First-principles data

* In5N2As2Sb (space group Cm), neutral In vacancy (site 1 of 5), 30-atom cell: HSE12s density of states within about 0.4 eV of the Fermi energy 0.231 states/eV per atom
* cubic LaYZnAl (space group F$\bar{4}$3m, No. 216), neutral missing La atom (V$_\text{La}$), 32-atom supercell: BLYP density of states within about 0.4 eV of the Fermi energy 0.844 states/eV per atom
* Sr2Cu3O5 (space group Cmmm), Ca substituting for Sr, 1 in 8: DFT (r2SCAN) density of states within about 0.4 eV of the Fermi energy 0.253 states/eV per atom
* MgLa2Al7 (space group P-4m2), Ga substituting for Al (site 1 of 5), 1 in 28: DFT (r2SCAN) density of states within about 0.4 eV of the Fermi energy 0.440 states/eV per atom
* orthorhombic CoNiGe$_4$ (space group Fmmm, No. 69), Sn incorporated on the Ge sublattice (Sn$_\text{Ge}$), on 1 of 16 sublattice sites: hybrid DFT (HSE06) density of states within about 0.4 eV of the Fermi energy 0.262 states/eV per atom
* monoclinic In$_4$Ga$_4$N$_7$As (space group Pm, No. 6): DFT (PBEsol) density of states within about 0.4 eV of the Fermi energy 0.064 states/eV per atom, G$_H$ 53.35 GPa, aggregate Young's modulus Y (VRH) 140.9 GPa, Poisson's ratio ν$_H$ in the Hill approximation 0.321, H$_V$ (empirical estimate) 8.056 GPa
* monoclinic MgLaNi$_2$Si$_2$ (space group C2/m, No. 12), Fe incorporated on the Ni sublattice (Fe$_\text{Ni}$), on 1 of 8 sublattice sites: DFT (PBEsol) density of states within about 0.4 eV of the Fermi energy 0.607 states/eV per atom, spin polarization near the Fermi level 0.97 %, total magnetic moment per cell 0.662 μB, maximum local spin moment 0.618 μB
* triclinic Mg$_5$Ga$_4$Al$_4$ (space group P$\bar{1}$, No. 2): optB88-vdW density of states within about 0.4 eV of the Fermi energy 0.387 states/eV per atom
* tetragonal Ba$_2$Pd$_3$AgSb$_4$ (space group P$\bar{4}$m2, No. 115): DFT (PBEsol) density of states within about 0.4 eV of the Fermi energy 0.440 states/eV per atom
* tetragonal Mn$_3$FeAl$_4$ (space group P4/mmm, No. 123), neutral missing Mn atom (V$_\text{Mn}$) (next to 8 Al and 6 Mn), 32-atom supercell: MS-B86bl density of states within about 0.4 eV of the Fermi energy 0.606 states/eV per atom, spin polarization near the Fermi level -33.49 %, total magnetic moment per cell 24.23 μB, maximum local spin moment 2.618 μB
* tetragonal RhCo$_2$Ni$_9$ (space group P4/mmm, No. 123), neutral antisite Co on the Rh sublattice (Co$_\text{Rh}$), 48-atom supercell: r2SCAN+rVV10 density of states within about 0.4 eV of the Fermi energy 1.059 states/eV per atom, spin polarization near the Fermi level -71.72 %, total magnetic moment per cell 48.12 μB, maximum local spin moment 2.070 μB
* cubic VZn$_7$ (space group Fm$\bar{3}$m, No. 225), Hg incorporated on the Zn sublattice (Hg$_\text{Zn}$) (next to 12 Zn), on 1 of 28 sublattice sites: hybrid DFT (HSE06) density of states within about 0.4 eV of the Fermi energy 0.367 states/eV per atom, spin polarization near the Fermi level -13.72 %, total magnetic moment per cell 10.32 μB, maximum local spin moment 2.618 μB